Computed values

CsNa2RhCl6 in #148 by vdW-DF3-opt2 => formation energy -1.55 eV/atom
VCoAs in #129 by r2SCAN meta-GGA => formation energy -0.21 eV/atom
La3Hg2 in I4/mmm by AM05 => formation energy -0.43 eV/atom
Sr4PbSe5 in I4/m by DFT (PBEsol) => formation energy -1.77 eV/atom
BaAg2SnS4 in #23 by optB88-vdW => formation energy -0.93 eV/atom
Pb2Zn2S3Te in #160 by DFT (PBEsol) => formation energy -0.45 eV/atom
potassium hexafluorotantalate in #225 by SevenNet-l3i5 (machine-learned potential) => formation energy -3.32 eV/atom
In4RhCu in #97 by DFT-LDA (remark: doubtful: it includes the strain energy of another functional's geometry) => formation energy -0.21 eV/atom